First-principles data

Calculations on YFe2P2 (I4/mmm) with r2SCAN meta-GGA yield a d(log moment)/d(log volume) of 10.5 and a K of 104 GPa. With r2SCAN meta-GGA, we obtain for hexagonal AgCe₃GeS₇ (P6₃, no. 173) a ΔE_f of -1.69 eV per atom.